Simulation summary

Rb2Sn3Cl8 (space group C2/m), 119Sn Mössbauer spectrum | r2SCAN+rVV10 | mean isomer shift δ with respect to CaSnO3 or SnO2: 4.17 mm/s
Ca3AgSn12 (space group P4/mmm), 119Sn Mössbauer effect | r²SCAN | mean isomer shift δ with respect to CaSnO3 or SnO2: 2.67 mm/s
Sn2O(CO3) (space group P212121), 119Sn Mössbauer spectrum | r²SCAN | mean isomer shift δ with respect to CaSnO3 or SnO2: 3.36 mm/s
NaInSn2Br6 (space group P1), 119Sn Mössbauer effect | r2SCAN+rVV10 | mean isomer shift δ with respect to CaSnO3 or SnO2: 3.71 mm/s
NbSn2 (space group Fddd), 119Sn Mössbauer spectrum | r²SCAN | mean isomer shift δ with respect to CaSnO3 or SnO2: 2.12 mm/s
Ca2Pd4ZnSn3 (space group P-4m2), 119Sn Mössbauer effect | r²SCAN | mean isomer shift δ with respect to CaSnO3 or SnO2: 1.77 mm/s
YPtSn3 (space group I4mm), 119Sn Mössbauer spectrum | r²SCAN | mean isomer shift δ with respect to CaSnO3 or SnO2: 2.05 mm/s
Y2Pt4InSn3 (space group P-4m2), 119Sn Mössbauer effect | r²SCAN | mean isomer shift δ with respect to CaSnO3 or SnO2: 1.47 mm/s
Sr2NiAgSn4 (space group Amm2), 119Sn Mössbauer effect | r²SCAN | mean isomer shift δ with respect to CaSnO3 or SnO2: 1.99 mm/s
Ca2Ni3Sn5 (space group Ibam), 119Sn Mössbauer effect | r²SCAN | mean isomer shift δ with respect to CaSnO3 or SnO2: 1.93 mm/s
Sr2Pd4Sn3As (space group P-4m2), 119Sn Mössbauer spectrum | r²SCAN | mean isomer shift δ with respect to CaSnO3 or SnO2: 1.93 mm/s
Sr2Ga2Sn3 (space group Cmcm), 119Sn Mössbauer effect | r²SCAN | mean isomer shift δ with respect to CaSnO3 or SnO2: 2.20 mm/s
Rb3ZnSn4 (space group Pmmn), 119Sn Mössbauer effect | r²SCAN | mean isomer shift δ with respect to CaSnO3 or SnO2: 2.33 mm/s
Sn5O2(PO4)2 (space group P-1), 119Sn Mössbauer effect | r²SCAN | mean isomer shift δ with respect to CaSnO3 or SnO2: 3.10 mm/s
Ca2NiRh3Sn4 (space group P-4m2), 119Sn Mössbauer effect | r²SCAN | mean isomer shift δ with respect to CaSnO3 or SnO2: 1.69 mm/s
BaPd2Sn5 (space group Immm), 119Sn Mössbauer effect | r²SCAN | mean isomer shift δ with respect to CaSnO3 or SnO2: 2.36 mm/s
Sr2MgSn2 (space group C2/m), 119Sn Mössbauer effect | r²SCAN | mean isomer shift δ with respect to CaSnO3 or SnO2: 1.90 mm/s
YV6Sn4 (space group R-3m), 119Sn Mössbauer effect | r²SCAN | mean isomer shift δ with respect to CaSnO3 or SnO2: 1.67 mm/s
Ca3Sn5 (space group Cmcm), 119Sn Mössbauer effect | r²SCAN | mean isomer shift δ with respect to CaSnO3 or SnO2: 2.28 mm/s
ScRh2Sn2 (space group Pmmn), 119Sn Mössbauer effect | r²SCAN | mean isomer shift δ with respect to CaSnO3 or SnO2: 1.65 mm/s
Ca2NiRuSn4 (space group Amm2), 119Sn Mössbauer spectrum | r²SCAN | mean isomer shift δ with respect to CaSnO3 or SnO2: 1.87 mm/s
YSn3S6 (space group P21/m), 119Sn Mössbauer effect | r²SCAN | mean isomer shift δ with respect to CaSnO3 or SnO2: 2.38 mm/s
Bi2Sn3Se6 (space group R-3m), 119Sn Mössbauer spectrum | r2SCAN+rVV10 | mean isomer shift δ with respect to CaSnO3 or SnO2: 3.71 mm/s
BiInSn2Te5 (space group Cmc21), 119Sn Mössbauer effect | r2SCAN+rVV10 | mean isomer shift δ with respect to CaSnO3 or SnO2: 3.43 mm/s
Sn3SeS3 (space group P21/m), 119Sn Mössbauer spectrum | r2SCAN+rVV10 | mean isomer shift δ with respect to CaSnO3 or SnO2: 2.60 mm/s
Ca2NiPt4Sn3 (space group P-4m2), 119Sn Mössbauer effect | r²SCAN | mean isomer shift δ with respect to CaSnO3 or SnO2: 1.63 mm/s
Ba3Pt2Sn4 (space group C2/m), 119Sn Mössbauer spectrum | r²SCAN | mean isomer shift δ with respect to CaSnO3 or SnO2: 2.02 mm/s
La3IrSn3 (space group C2/m), 119Sn Mössbauer spectrum | r²SCAN | mean isomer shift δ with respect to CaSnO3 or SnO2: 1.89 mm/s
BaIn2Sn3 (space group C2/m), 119Sn Mössbauer effect | r²SCAN | mean isomer shift δ with respect to CaSnO3 or SnO2: 2.48 mm/s
ordered SnSe0.75S0.25 (space group Pm), 119Sn Mössbauer effect | r2SCAN+rVV10 | mean isomer shift δ with respect to CaSnO3 or SnO2: 3.28 mm/s
ordered Ba0.5Sr0.5RhSn (space group P4mm), 119Sn Mössbauer effect | r²SCAN | mean isomer shift δ with respect to CaSnO3 or SnO2: 1.80 mm/s
Sr2Au3Sn6 (space group P-62m), 119Sn Mössbauer spectrum | r²SCAN | mean isomer shift δ with respect to CaSnO3 or SnO2: 2.30 mm/s